Calculated properties

α-cristobalite SiO2(101) slab terminated by 4.9 single Si–OH groups per nm² of surface, etch step (*O)3Hf(OH) + HCl(g) → (*O)3HfCl + H2O(g) (HCl replacing OH; Hf in place of the reacting Si atom), 1.63 nm² cell by rev-vdW-DF2//r²SCAN+rVV10 (remark: not checked against measurements; a lower adsorbed state, with the proton already passed, may exist) → adsorption energy before reaction (negative if bound) -0.49 eV
orthorhombic NiSi (nickel monosilicide) in Pnma, freestanding 1.17-nm-thick (010)-oriented thin film, 7 atomic layers, with 3.5 H atoms/nm² adsorbed in an ordered layer on the top face, 300 K, current along [100], by projection on atomic spheres by r2SCAN → share of the ballistic conductance (on the adsorbed H) 0.2 %, share of the ballistic conductance (layer 1 from the top, Ni/Si) 15.6 %, share of the ballistic conductance (layer 2 from the top, Ni/Si) 12.5 %, share of the ballistic conductance (layer 3 from the top, Ni/Si) 12.8 %, share of the ballistic conductance (layer 4 from the top, Ni/Si) 12.7 %, share of the ballistic conductance (layer 5 from the top, Ni/Si) 12.7 %
reaction 3 RuSi(s) + RuH2(PF3)4(g) → 4 RuP(s) + 3 SiF4(g) + H2(g) by RPBE//rev-vdW-DF2 (remark: this method missed its lab check, putting depositions too far uphill) → electronic reaction energy -8.19 eV, reaction free energy with each gas at 1 bar (200 °C) -10.25 eV, reaction free energy with each gas at 1 bar (300 °C) -10.65 eV, reaction free energy with each gas at 1 bar (400 °C) -11.03 eV
the gas-phase dissociation AlH(OtBu) → AlH + OtBu by PBE0-D3(BJ)//ωB97X-D3(BJ) (remark: not checked against measurements) → bond dissociation energy at 0 K 3.49 eV
monoclinic hafnium(IV) oxide, complex of a silicon dopant on a hafnium site and a nitrogen dopant on an oxygen site (Si_Hf–N_O), charge -1, at a 4-fold site of O, C1 symmetry, local vibrational mode: the highest of 2, mainly a stretch of O-Si by PBEsol at r²SCAN's lattice (remark: its lab check passed, but had no case like this) → harmonic wavenumber 842 cm-1
molybdenum atom replacing hafnium in a free-standing 1T-HfSe2 monolayer by rev-vdW-DF2 (remark: depends on the cell's size; such values missed their lab check) → transition level above valence band (+2/0) -0.36 eV, transition level below conduction band (+2/0) 0.92 eV, transition level relative to the vacuum level (+2/0) -6.05 eV
melt-quenched amorphous InGaZnO4 (quench rate 3 K/ps), O atom (neighbours Ga at 1.83 Å (which has 4 O), Ga at 1.85 Å (4 O), Zn at 1.97 Å (4 O)), defect-free, quenched sample 3, 1 eV broadening, energy scale calibrated to ZnO's measured peak by r²SCAN with half a core hole (remark: such values missed their lab check; a learned potential made the glass) → onset of the O K-edge absorption (where the cross-section reaches 0.25 Mb) 533.01 eV, centroid of the O K-edge absorption (over 528 to 548 eV) 539.18 eV, peak energy of the O K-edge absorption (1st of 3 peaks) 535.6 eV, peak energy of the O K-edge absorption (2nd of 3 peaks) 537.8 eV, peak energy of the O K-edge absorption (3rd of 3 peaks) 544.6 eV
amorphous In-Ga-Zn-O (In:Ga:Zn = 3:1:1), In atom (bonded to 5 O; to 6 O without the defect; 2.39 Å from the defect) at an O vacancy (charge 0; the missing O was bonded to 3 In and 1 Ga; nearest metals Ga at 1.6 Å, In at 1.8 Å, In at 2.4 Å, In at 2.7 Å and In at 3.4 Å) by LAK on r²SCAN geometries (remark: such values missed their lab check, which had only other elements; a learned potential made the glass) → quadrupole coupling C_Q of ¹¹⁵In -129 MHz
cubic Ni (nickel) in Fm-3m, bound vacancy–nitrogen pair, ferromagnetic, N next to 5 Ni, including the vacancy's formation, N taken from NH3 with release of H2 by r²SCAN on rescaled RPBE geometries (remark: not checked against measurements; this functional tends to overestimate metals' moments) → solution energy (without zero-point energy) 3.15 eV, solution energy (with zero-point energy from RPBE) 2.73 eV
an N vacancy near the interface of Al2O3 on GaN(0001), 1.5 Å into the GaN from interface 1, the Ga face, (0001), of GaN against Al2O3, total charge +1, reaction: the N vacancy + H2 → 2 H on its cations by HISS (remark: one path at one site in one model; not checked against measurements) → forward barrier 0.91 eV, reverse barrier 2.01 eV, reaction energy (final less initial state) -1.10 eV
polar orthorhombic Hf0.5Zr0.5O2 (space group Pca2₁), (001) film at -2% biaxial strain, one quasi-random Hf16Zr16O64 cell by r²SCAN+rVV10 → mean Bader charge of Hf 2.73 e, mean Bader charge of Zr 2.69 e, mean Bader charge of O -1.35 e
gas-phase reaction Lu(NMe2)3 → LuH(NMe2)2 + MeN=CH2 by r²SCAN-D4//PBE0-D3(BJ) (remark: not checked against measurements; the saddle lies below the separated products) → activation enthalpy at 298 K (one step) 86.2 kJ/mol
the gas-phase dissociation SnH3(NiPr2) → SnH2(NiPr2) + H by ωB97M-V//ωB97X-D3(BJ) (remark: not checked against measurements) → bond dissociation energy at 0 K 3.01 eV
Ge in place of one W atom 4.4 Å below the W(110) surface by rev-vdW-DF2 (remark: this method missed its lab check on pure metals) → substitution energy (Ge taken from solid Ge, W returned to solid W) 1.13 eV
amorphous In-Zn-O with In:Zn = 1:5, In atom (bonded to 5 O; 3.43 Å from the defect) at an O vacancy holding one H (charge -1; as H on metal; the missing O was bonded to 4 Zn; nearest metals Zn at 1.8 Å, Zn at 1.9 Å, Zn at 2.4 Å, Zn at 2.6 Å and Zn at 3.2 Å) by r2SCAN (remark: such values missed their lab check, which had only other elements; a learned potential made the glass; it may ionize in a larger cell; metals trap two of the electrons, and in HSE06 such forms are almost never as stable as charge +1) → quadrupole coupling C_Q of ¹¹⁵In 111 MHz, field-gradient asymmetry η 0.37
tetragonal CuAl2 (copper dialuminide) in I4/mcm, freestanding 0.8-nm-thick (100)-oriented thin film, 8 atomic layers, both faces Al-terminated and cut 1.09 Å above the next Al layer, with 3.5 F atoms/nm² adsorbed in an ordered layer on the top face by r2SCAN (remark: not checked against measurements) → adsorption energy per F atom (against ½ F2, negative if bound, without zero-point energy) -4.57 eV
product complex of the gas-phase ligand exchange Sc(MeCp)3 + AlH3 → ScH(MeCp)2 + AlH2(MeCp), singlet by ωB97M-V//ωB97X-D3(BJ) (remark: not checked against measurements) → enthalpy at 298 K relative to the separated reactants -142.1 kJ/mol
the gas-phase dissociative ionization e⁻ + RuH4 → RuH3⁺ (rearranged) + H + 2 e⁻ by CCSD(T)//ωB97X-D3(BJ) (remark: not checked against measurements) → thermochemical threshold energy at 0 K 10.78 eV
clean Al(111) surface after uptake of 14.5 N atoms/nm², removal of one surface atom as Al(g), 0.83 nm² cell by RPBE//r²SCAN+rVV10 (remark: not checked against measurements; a rebuilt layer, which a real surface needn't reach; an upper bound) → removal energy (at the easiest site found, with any ligands taken from the surface) 4.09 eV
the gas-phase dissociation InCl2 → InCl + Cl by r²SCAN-D4//ωB97X-D3(BJ) (remark: not checked against measurements) → bond dissociation energy at 0 K 2.05 eV
Si segregated at the Σ5 (210)[001] symmetric tilt grain boundary in fcc Rh, substituting for Rh 1.1 Å from the boundary plane, one solute atom per 0.81 nm² by r2SCAN (remark: this method missed its lab check) → segregation energy from a substitutional site in bulk Rh (negative if bound) -0.92 eV
Hdmpd adsorbed on Ru(10-11), Hdmpd: 2,4-dimethyl-1,3-pentadiene by optB88-vdW//rev-vdW-DF2 (remark: the same calculation in rev-vdW-DF2 missed its lab check) → adsorption energy (negative if bound) -2.66 eV, formation energy (against CH4(g) and H2(g)) 3.69 eV
cubic yttrium sesquioxide in Ia-3, oxygen vacancy (V_O), charge +2, atom: O with 4 Y at 2.17 to 2.50 Å, 2.9 Å from the defect by r²SCAN ΔSCF (remark: such values missed their lab check) → core-level O 1s binding-energy shift (relative to the perfect crystal) 0.74 eV, initial-state part of the O 1s shift (relative to the perfect crystal) 0.85 eV, final-state (screening) part of the O 1s shift (relative to the perfect crystal) -0.11 eV
the coincidence interface of tetragonal MoSi2(110) with Ru(0001), matched at 7:19 surface cells, rotated by 4.2°, Ru strained by 1.6% and 1.3% by r²SCAN+rVV10 (remark: the same calculation in r2SCAN missed its lab check; an idealized interface) → work of adhesion 4.90 J/m²
two-atom system of uncharged Ar and Ge in free space, lowest electronic state found, positive if the Ge end is positive by scalar-relativistic r²SCAN → dipole moment (0.5 Å apart) 0.86 D, dipole moment (0.6 Å apart) -2.66 D, dipole moment (0.7 Å apart) -3.12 D, dipole moment (0.8 Å apart) -3.40 D, dipole moment (0.9 Å apart) -3.73 D, dipole moment (1 Å apart) -4.09 D
amorphous In-Ga-Zn oxide (In:Ga:Zn = 1:3:2), O vacancy holding one H (charge 0; as H on metal; the missing O was bonded to 1 Ga and 3 Zn; nearest metals Zn at 1.4 Å, Ga at 1.8 Å, Ga at 3.2 Å, Zn at 3.4 Å and Ga at 3.6 Å) by LAK on r²SCAN geometries (remark: not checked against measurements; a learned potential made the glass; this form is never the stable one in HSE06) → standard deviation of the whole ESR pattern from In, Ga and H hyperfine splittings 63.6 mT, standard deviation of the whole ESR pattern from In, Ga and H hyperfine splittings (without the nucleus that adds most) 3.8 mT, participation ratio of the spin (as a share of a cell of about 170 atoms) 0.039
amorphous Al2O3 on an amorphous InGaZnO4 substrate, O atom (bonded to 1 Ga at 1.82 Å, 1 Al at 1.82 Å and 1 In at 2.15 Å; 2.6 Å from the defect's centre; 0.2 Å into the amorphous Al2O3 from the interface) at an O vacancy with added N (charge -1; 2.6 Å into the amorphous Al2O3 from the interface) in a stack by PBEsol ΔSCF on HSE06 geometries (remark: atoms' shifts narrowly missed their lab check; one small model of the interface; includes a wider rearrangement of the stack) → core-level O 1s binding-energy shift (relative to the same atom without the defect) -0.12 eV, initial-state part of the O 1s shift (relative to the same atom without the defect) 0.00 eV, final-state (screening) part of the O 1s shift (relative to the same atom without the defect) -0.12 eV
parallel InSe homobilayer undergoing a sliding-induced stacking transition from AbbA BccB to AbbA CaaC, under a vertical pressure of 0.5 GPa, sites lettered from the bottom, anions in capitals by rev-vdW-DF2 (remark: not checked against measurements) → lattice constant (fixed at the lone layer's) 4.035 Å, change in the electrostatic potential step (vacuum above minus below) 21.8 mV, switchable 2D polarization (half the magnitude of the change in the vertical dipole per area) 0.097 pC/m, 2D elastic constant C11 of one layer 51.9 N/m, 2D elastic constant C12 of one layer 13.9 N/m
an adatom of Sn on free-standing monolayer 2H-WS2 by HSE06 (remark: not checked against measurements) → binding energy of the free neutral atom to the sheet (positive if bound) 0.61 eV
reaction SiCH3* + H* → CH4* + Si* on Si-terminated CoSi2(111) by rev-vdW-DF2 (remark: not checked against measurements) → reaction energy (each species adsorbed separately) 0.51 eV
incorporated water (one molecule, as H2O or two hydroxyls) in amorphous In-Ga-Zn-O with [In]:[Ga]:[Zn] = 1:2:1, at a site beside a void where it rests at charge 0 as two hydroxyls, with O bonded to In at 2.12 Å, In at 2.13 Å, and O bonded to Ga at 1.92 Å, Ga at 1.99 Å, Fermi level at the conduction band minimum, against water vapour by DD-PBE0 (remark: a learned potential made the glass; not checked against measurements, and a related check on crystals missed; without dispersion; one site in one model; includes a lasting rearrangement of the glass) → formation energy (charge 0) -1.28 eV
gaseous Ru(C6H6), name: (benzene)ruthenium by binary-encounter-Bethe (BEB) theory on Hartree-Fock orbitals with an ωB97M-V threshold (remark: not checked against measurements; Hartree-Fock's electronic state may differ from DFT's) → electron-impact ionization rate coefficient (Maxwellian electrons, kT = 2 eV) 2.2e-15 m³/s, electron-impact ionization rate coefficient (Maxwellian electrons, kT = 3 eV) 1e-14 m³/s, electron-impact ionization rate coefficient (Maxwellian electrons, kT = 5 eV) 4.3e-14 m³/s, electron-impact ionization rate coefficient (Maxwellian electrons, kT = 10 eV) 1.7e-13 m³/s